Simulation summary

HSE06 (partly with r²SCAN force constants) + T-matrix and Boltzmann transport predicts that O incorporated on the N sublattice in cubic BN (defects of charge +1 at 1×10²⁰ cm⁻³, 300 K, single-mode relaxation time approximation, no scattering by free electrons or holes) (remark: the same calculation in r2SCAN missed its lab check on dopants that give free carriers; the defect's scattering is probably a little low) has a phonon frequency (below which 50% of the heat is carried) of 9.1 THz and a phonon mean free path (below which 50% of the heat is carried) of 420 nm. HSE06 (partly with r²SCAN force constants) + T-matrix and Boltzmann transport predicts that interstitial B in 3C-SiC (F-43m) (charge +1, no free-carrier scattering, 1e20 defects/cm³, 300 K, relaxation-time approximation) (remark: the same calculation in r2SCAN missed its lab check on dopants that give free carriers; the defect's scattering is probably a little low; may not be converged in the phonon mesh; from a small supercell, whose images affect the defect strongly) has a phonon frequency (below which 50% of the heat is carried) of 3.6 THz and a phonon mean free path (below which 50% of the heat is carried) of 1100 nm. PBEsol (partly with r²SCAN force constants) + T-matrix and Boltzmann transport gives Ga incorporated on the Mg sublattice in MgO (defects of charge +1 at 1×10²⁰ cm⁻³, 300 K, single-mode relaxation time approximation, no scattering by free electrons or holes) (remark: the same calculation in r2SCAN missed its lab check on dopants that give free carriers; the defect's scattering is probably a little low) a phonon frequency (below which 50% of the heat is carried) of 6.5 THz and a phonon mean free path (below which 50% of the heat is carried) of 27 nm. r²SCAN + T-matrix and Boltzmann transport gives an interstitial As atom in AlN (defects of charge -1 at 1×10²⁰ cm⁻³, 300 K, single-mode relaxation time approximation, no scattering by free electrons or holes) (remark: this method missed its lab check on dopants that give free carriers; the defect's scattering is probably a little low; rough, as an atom is too loosely held to be harmonic) a phonon frequency (below which 50% of the heat is carried) of 7.2 THz and a phonon mean free path (below which 50% of the heat is carried) of 29 nm. HSE06 (partly with r²SCAN force constants) + T-matrix and Boltzmann transport gives Ru incorporated on the Si sublattice in zinc-blende Ge0.5Si0.5 (ordered structure, neutral defects at 1 × 10²⁰ cm⁻³, 300 K, RTA) (remark: the same calculation in r2SCAN missed its lab check; from a small supercell, whose images affect the defect strongly; the real, disordered material conducts heat much less well) a phonon frequency (below which 50% of the heat is carried) of 1.4 THz and a phonon mean free path (below which 50% of the heat is carried) of 750 nm. HSE06 (partly with r²SCAN force constants) + T-matrix and Boltzmann transport gives P incorporated on the O sublattice in alpha-BeO (neutral charge state, 1 unpaired electron, defect concentration 1 × 10²⁰ cm⁻³, T = 300 K, RTA) (remark: the same calculation in r2SCAN missed its lab check; leaves out scattering by the defect's spin or reorientation; the change in the bonds probably reaches beyond the atoms calculated; from a small supercell, whose images affect the defect strongly) a phonon frequency (below which 50% of the heat is carried) of 9.3 THz and a phonon mean free path (below which 50% of the heat is carried) of 45 nm. HSE06 (partly with r²SCAN force constants) + T-matrix and Boltzmann transport gives Si on Hf's site in monoclinic HfO2 (P21/c) (neutral, Si relaxed off the site, 1e20 defects/cm³, 300 K, relaxation-time approximation) (remark: the same calculation in r2SCAN missed its lab check; the host's anharmonic force constants fit less well than usual) a phonon frequency (below which 50% of the heat is carried) of 2.0 THz and a phonon mean free path (below which 50% of the heat is carried) of 35 nm. HSE06 (partly with r²SCAN force constants) + T-matrix and Boltzmann transport predicts that Li incorporated on the Ga sublattice in GaN (defects of charge -2 at 1×10²⁰ cm⁻³, 300 K, single-mode relaxation time approximation, no scattering by free electrons or holes) (remark: the same calculation in r2SCAN missed its lab check on dopants that give free carriers; the defect's scattering is probably a little low) has a phonon frequency (below which 50% of the heat is carried) of 2.2 THz and a phonon mean free path (below which 50% of the heat is carried) of 820 nm. PBEsol (partly with r²SCAN force constants) + T-matrix and Boltzmann transport gives V on C's site in C (Fd-3m) (charge -1, 2 unpaired electrons, no free-carrier scattering, 1e20 defects/cm³, 300 K, relaxation-time approximation) (remark: the same calculation in r2SCAN missed its lab check on dopants that give free carriers; leaves out scattering by the defect's spin or reorientation; from a small supercell, whose images affect the defect strongly) a phonon frequency (below which 50% of the heat is carried) of 8.2 THz and a phonon mean free path (below which 50% of the heat is carried) of 290 nm. PBEsol (partly with r²SCAN force constants) + T-matrix and Boltzmann transport predicts that Si on Al's site in zinc-blende AlAs (F-43m) (charge +1, no free-carrier scattering, 1e20 defects/cm³, 300 K, relaxation-time approximation) (remark: the same calculation in r2SCAN missed its lab check on dopants that give free carriers; the defect's scattering is probably a little low) has a phonon frequency (below which 50% of the heat is carried) of 1.8 THz and a phonon mean free path (below which 50% of the heat is carried) of 380 nm. r²SCAN + T-matrix and Boltzmann transport predicts that vanadium incorporated on the Ga sublattice in GaAs (neutral defect with 2 unpaired electrons, concentration 1 × 10²⁰ cm⁻³, T = 300 K, RTA) (remark: this method missed its lab check; leaves out scattering by the defect's spin or reorientation) has a phonon frequency (below which 50% of the heat is carried) of 1.7 THz and a phonon mean free path (below which 50% of the heat is carried) of 160 nm. HSE06 (partly with r²SCAN force constants) + T-matrix and Boltzmann transport gives interstitial Mg in α-Al2O3 (R-3c) (charge +2, no free-carrier scattering, 1e20 defects/cm³, 300 K, relaxation-time approximation) (remark: the same calculation in r2SCAN missed its lab check on dopants that give free carriers; the defect's scattering is probably a little low) a phonon frequency (below which 50% of the heat is carried) of 4.1 THz and a phonon mean free path (below which 50% of the heat is carried) of 65 nm. HSE06 (partly with r²SCAN force constants) + T-matrix and Boltzmann transport gives an interstitial Ni atom in InP (neutral defects, 1 × 10²⁰ cm⁻³, 300 K, RTA) (remark: the same calculation in r2SCAN missed its lab check; rough, as an atom is too loosely held to be harmonic) a phonon frequency (below which 50% of the heat is carried) of 0.90 THz and a phonon mean free path (below which 50% of the heat is carried) of 610 nm. r²SCAN + T-matrix and Boltzmann transport gives a substitutional Cu dopant in Ge (defects of charge -3 at 1×10²⁰ cm⁻³, 300 K, single-mode relaxation time approximation, no scattering by free electrons or holes) (remark: this method missed its lab check on dopants that give free carriers; sensitive to a small gap between the defect's levels) a phonon frequency (below which 50% of the heat is carried) of 1.2 THz and a phonon mean free path (below which 50% of the heat is carried) of 480 nm. HSE06 (partly with r²SCAN force constants) + T-matrix and Boltzmann transport predicts that interstitial Cr in diamond cubic Si (Fd-3m) (charge +1, 5 unpaired electrons, no free-carrier scattering, 1e20 defects/cm³, 300 K, relaxation-time approximation) (remark: the same calculation in r2SCAN missed its lab check on dopants that give free carriers; leaves out scattering by the defect's spin or reorientation) has a phonon frequency (below which 50% of the heat is carried) of 1.5 THz and a phonon mean free path (below which 50% of the heat is carried) of 2000 nm. r²SCAN + T-matrix and Boltzmann transport predicts that indium vacancies in InN (defects of charge -3 at 1×10²⁰ cm⁻³, 300 K, single-mode relaxation time approximation, no scattering by free electrons or holes) (remark: this method missed its lab check on dopants that give free carriers; the defect's scattering is probably a little low; a lower structure may have been missed; this charge state may not be the stable one) has a phonon frequency (below which 50% of the heat is carried) of 1.3 THz and a phonon mean free path (below which 50% of the heat is carried) of 370 nm. r²SCAN + T-matrix and Boltzmann transport predicts that Li incorporated on the In sublattice in bixbyite In2O3 (1 × 10²⁰ cm⁻³ defects in the -2 charge state on C2 indium sites, relaxation time approximation at 300 K, excluding phonon scattering by free carriers) (remark: this method missed its lab check on dopants that give free carriers; the defect's scattering is probably a little low; the change in the bonds probably reaches beyond the atoms calculated; rough, as an atom is too loosely held to be harmonic) has a phonon frequency (below which 50% of the heat is carried) of 1.3 THz and a phonon mean free path (below which 50% of the heat is carried) of 130 nm. HSE06 (partly with r²SCAN force constants) + Boltzmann transport (3- and 4-phonon and isotope scattering) predicts that corundum-type Ga2O3 (T = 300 K, BTE-RTA) has a phonon frequency (below which 10% of the heat is carried) of 1.0 THz, a phonon frequency (below which 50% of the heat is carried) of 2.6 THz and a phonon frequency (below which 90% of the heat is carried) of 7.2 THz. PBEsol (partly with r²SCAN force constants) + Boltzmann transport (3- and 4-phonon and isotope scattering) predicts that zinc-blende BP (T = 300 K, BTE-RTA) has a phonon frequency (below which 10% of the heat is carried) of 1.5 THz, a phonon frequency (below which 50% of the heat is carried) of 5.4 THz and a phonon frequency (below which 90% of the heat is carried) of 9.6 THz. HSE06 (partly with r²SCAN force constants) + T-matrix and Boltzmann transport gives Hf incorporated on the Ge sublattice in argutite (GeO2) (neutral defects, 1 × 10²⁰ cm⁻³, 300 K, RTA) (remark: the same calculation in r2SCAN missed its lab check) a phonon frequency (below which 50% of the heat is carried) of 4.2 THz and a phonon mean free path (below which 50% of the heat is carried) of 46 nm. HSE06 (partly with r²SCAN force constants) + T-matrix and Boltzmann transport predicts that an interstitial H atom in InAs (defects of charge +1 at 1×10²⁰ cm⁻³, 300 K, single-mode relaxation time approximation, no scattering by free electrons or holes) (remark: the same calculation in r2SCAN missed its lab check on dopants that give free carriers; the defect's scattering is probably a little low; rough, as an atom is too loosely held to be harmonic) has a phonon frequency (below which 50% of the heat is carried) of 0.94 THz and a phonon mean free path (below which 50% of the heat is carried) of 220 nm. PBEsol (partly with r²SCAN force constants) + T-matrix and Boltzmann transport predicts that C incorporated on the P sublattice in zinc-blende AlP (F-43m) (defects of charge -1 at 1×10²⁰ cm⁻³, 300 K, single-mode relaxation time approximation, no scattering by free electrons or holes) (remark: the same calculation in r2SCAN missed its lab check on dopants that give free carriers; the defect's scattering is probably a little low) has a phonon frequency (below which 50% of the heat is carried) of 2.2 THz and a phonon mean free path (below which 50% of the heat is carried) of 400 nm. PBEsol (partly with r²SCAN force constants) + Boltzmann transport (3- and 4-phonon and isotope scattering) predicts that GaP (T = 300 K, BTE-RTA) has a phonon frequency (below which 10% of the heat is carried) of 0.68 THz, a phonon frequency (below which 50% of the heat is carried) of 2.0 THz and a phonon frequency (below which 90% of the heat is carried) of 3.4 THz.